Calculated properties

Q: What does HSE06 give for Rb3GaF6 [P21/c]?
A: The theoretical band gap is 8.2 eV.

Task: estimate the r²SCAN result for Sn3AsP2 [I4/mmm].
Answer: theoretical band gap 0.0 eV

Task: estimate the r²SCAN result for Sc3Pd2Al [P4/mmm].
Answer: theoretical band gap 0.0 eV

Q: What does r²SCAN+rVV10 give for Ba4PtAg [C2/c]?
A: The theoretical band gap is 0.0 eV.

Q: What does r²SCAN give for Dy3NiSi2 [Pnma] (remark: 4f levels left out)?
A: The theoretical band gap is 0.0 eV.

Task: estimate the HSE06 result for Rb2LiCmCl6 [Fm-3m].
Answer: theoretical band gap 6.2 eV

Q: What does HSE06 give for Cs3KTl2Br6 [C2/m]?
A: The theoretical band gap is 4.4 eV.

Q: What does HSE06 give for CaBe2(PO4)2 [P21/c]?
A: The theoretical band gap is 7.9 eV.